Formula; Space group; System; Method; Remark; Result
LaPdCuZn; R3m; (0001) biaxial strain, ε∥ = -1.5%, ε⊥ = 0; PBEsol; -; "density of states within about 0.2 eV of the Fermi level 0.592 states/eV per atom; mean Fermi velocity 4.926 10⁵ m/s; energy relative to the unstrained cell 5.789 meV/atom; mean in-plane stress, positive in tension -3.306 GPa"
Mg₂CdZnO₄; P3m1; -; HISS; -; "calculated smallest direct gap 3.027 eV; hole mass (harmonic mean over directions) 1.317 m_e"
Ca2SiTe4; Imma; Imma order with 62% unlike pairs; r2SCAN-L; doubtful: it includes the strain energy of another functional's geometry; energy relative to the Cmmm order 212.5 meV/atom
Y₂ScAlN₄; C2/m; +2% [010] uniaxial strain, lateral dimensions fixed; optB86b-vdW; -; calculated band gap 0.31 eV
CaSnBr₄; C2/m; -; HSE06; doubtful: it includes the strain energy of another functional's geometry; formation energy -1.55 eV/atom
MgCd₂Se₃; P3m1; at the lattice parameters of MgCd₂S₃; PBEsol; -; mean electron effective mass 0.11 m_e
Nb₁₁Ta; Cmmm; at 3 gigapascals; HSE06; -; density of states within about 0.4 eV of the Fermi level 1.171 states/eV per atom
Na₂PdS₂; Cmc2₁; -; PBEsol; -; formation energy -0.86 eV/atom
ZnCd₃TeSe₃; R3m; -; PBEsol; -; bulk modulus 52 GPa
H4CrO2Cl2; C2/m; spins up-up-down; PBE0; -; "largest spin moment on one atom 3.697 μB; energy relative to the parallel start -7.074 meV per Cr atom"
MgZn₃Se₃Te; P3m1; -; PET-OMAD-S+D3(BJ) (machine-learned potential); -; volume 23.9 Å³/atom
Fe6GaGe; P-6m2; -3% biaxial strain in the (0001) plane; WC; -; calculated band gap 0.00 eV
Mo₃Co₄Sn₂; P-3m1; +3.38% [1-100]/[0001] shear strain; AM05; -; net magnetic moment 0.63 μB/atom
Mn₈P₂Sb₅As; Cm; -; PBEsol; -; formation energy -0.12 eV/atom
Hf3TeS5; P31m; -; LDA; doubtful: it includes the strain energy of another functional's geometry; formation energy -1.53 eV/atom
LaCuCoP₂; I-4m2; -; PBEsol+SOC; -; density of states within about 0.2 eV of the Fermi level 0.505 states/eV per atom